Computed values

Formula	Symmetry	Method	Result
CsMn3O6	C2	r2SCAN+U	electron mass parallel to the b-axis 1.7 m0; electron effective mass along the a axis 2.2 m0; out-of-plane (⊥ ab) electron effective mass m* 35 m0
AgMg2WO6	#1	DFT-r2SCAN	K0 131 GPa